hydrogen-terminated germanium (111) with one Ge-H bond per top-layer atom, etch step (*Ge)SiHCl2 + HF(g) → *GeH + SiHCl2F(g) (HF breaking the last Si-Ge back bond), simulation cell of 1.25 nm² by r2SCAN+rVV10 -> newly formed Ge–H bond distance in the product state 1.54 Å